First-principles data

crystal & symmetry & method & remark & result & measured \\
\hline
trigonal MgCd$_{3}$Zn$_{2}$Se$_{6}$ & P3m1, No. 156 & GGA-PBEsol & - & bulk modulus 54 GPa & - \\
tetragonal BaMn$_{2}$SbAs & I4mm, No. 107 & r²SCAN & not the ground state; doubtful: it relaxed to a cell whose proportions differ from the given one's by over 8% & net magnetic moment μ 1.85 μ_B/atom & - \\
rhombohedral dititanium nitride (Ti$_{2}$N) & R$\bar{3}$m, No. 166 & GGA-PBEsol & - & density 4.982 g/cm^3; average nearest-neighbor distance 2.057 Å; length of lattice vector a 2.991 Å; cell length c 14.17 Å; average Ti-site bond length (3 nearest neighbors) 2.057 Å & Ti2N (P42/mnm): density 4.91 g/cm³ (X-ray density) \\
rocksalt strontium selenide & - & GGA-PBEsol & - & max. Γ phonon freq. (computed cell) 149.1 cm^-1 & - \\